We ran ωB97M-V//ωB97X-D3(BJ) on the gas-phase dissociative electron attachment e⁻ + TaMeCl3 → TaMeCl2 + Cl⁻ (remark: not checked against measurements; a ground state's spin is unsure) and found that its thermodynamic threshold (T = 0 K) is 1.06 eV.
We ran CCSD(T)//ωB97X-D3(BJ) on the gas-phase electron-impact dissociative ionization e + Y(OH)2 → Y(OH)⁺ + OH + 2e (remark: not checked against measurements) and found that its thermodynamic threshold (T = 0 K) is 11.10 eV.
When the gas-phase dissociative ionization e⁻ + SiMe2F → SiMe2⁺ + F + 2 e⁻ is calculated with ωB97M-V//ωB97X-D3(BJ) (remark: not checked against measurements), the thermodynamic threshold (T = 0 K) is 13.12 eV.
When the gas-phase dissociative ionization e⁻ + AlBr3(thf) → AlBr3⁺ + THF + 2 e⁻ (thf: tetrahydrofuran) is calculated with r2SCAN-D4//ωB97X-D3(BJ) (remark: not checked against measurements), the thermodynamic threshold (T = 0 K) is 11.76 eV.
We ran B2GP-PLYP-D3(BJ)//ωB97X-D3(BJ) on ion-pair production in the gas phase (e + MoClBr2 → MoClBr⁺ + Br⁻ + e) (remark: not checked against measurements) and found that its thermodynamic threshold (T = 0 K) is 8.62 eV.
When the gas-phase dissociative electron attachment e⁻ + Si(vinyl)F → SiF⁻ + C2H3 is calculated with PBE0-D3(BJ)//ωB97X-D3(BJ) (remark: not checked against measurements), the thermodynamic threshold (T = 0 K) is 2.62 eV.
We ran B2GP-PLYP-D3(BJ)//ωB97X-D3(BJ) on the gas-phase ion-pair formation e⁻ + AsS2 → AsS⁺ + S⁻ + e⁻ (remark: not checked against measurements) and found that its thermodynamic threshold (T = 0 K) is 8.39 eV.
We ran B2GP-PLYP-D3(BJ)//ωB97X-D3(BJ) on dissociative electron attachment to gas-phase CrO2(OH) yielding O⁻ and CrO(OH) (remark: not checked against measurements; spin-contaminated) and found that its thermodynamic threshold (T = 0 K) is 2.35 eV.
We ran PBE0-D3(BJ)//ωB97X-D3(BJ) on dissociative ionization of gaseous SnF2Cl into SnF2 + Cl⁺ + 2 e⁻ by electron impact (remark: not checked against measurements) and found that its thermodynamic threshold (T = 0 K) is 14.62 eV.
We ran CCSD(T)//ωB97X-D3(BJ) on the gas-phase dissociative ionization e⁻ + GeMe2 → GeMe⁺ + CH3 + 2 e⁻ (remark: not checked against measurements; a structure keeps a stray imaginary mode) and found that its thermodynamic threshold (T = 0 K) is 9.74 eV.
We ran r2SCAN-D4//ωB97X-D3(BJ) on ion-pair production in the gas phase (e + NbO(OH) → Nb(OH)⁺ + O⁻ + e) (remark: not checked against measurements) and found that its thermodynamic threshold (T = 0 K) is 12.68 eV.
We ran r2SCAN-D4//ωB97X-D3(BJ) on the gas-phase ion-pair formation e⁻ + Co(NH2)(chd) → Co(NH2)⁻ + chd⁺ + e⁻ (chd: 1,3-cyclohexadiene) (remark: not checked against measurements; a ground state's spin is unsure) and found that its thermodynamic threshold (T = 0 K) is 9.01 eV.
We ran r2SCAN-D4//ωB97X-D3(BJ) on the gas-phase dissociative ionization e⁻ + Ti(CH2SiMe3)Cl3 → Ti(CH2SiMe3)Cl2 + Cl⁺ + 2 e⁻ (remark: not checked against measurements) and found that its thermodynamic threshold (T = 0 K) is 17.54 eV.
We ran ωB97M-V//ωB97X-D3(BJ) on the gas-phase ion-pair formation e⁻ + ZnMe(OiPr) → ZnMe⁻ + OiPr⁺ (rearranged) + e⁻ (remark: not checked against measurements) and found that its thermodynamic threshold (T = 0 K) is 8.55 eV.
When ion-pair production in the gas phase (e + IrHCl → IrH⁺ + Cl⁻ + e) is calculated with PBE0-D3(BJ)//ωB97X-D3(BJ) (remark: not checked against measurements), the thermodynamic threshold (T = 0 K) is 8.67 eV.
We ran B2GP-PLYP-D3(BJ)//ωB97X-D3(BJ) on the gas-phase dissociative ionization e⁻ + HiPr-amd → (CH3)2CHNHC(CH3)NC(CH3)2 + H⁺ + 2 e⁻ (parent molecule: N,N'-diisopropylacetamidine) (remark: this method's mean absolute error is over its lab check's limit) and found that its thermodynamic threshold (T = 0 K) is 17.28 eV.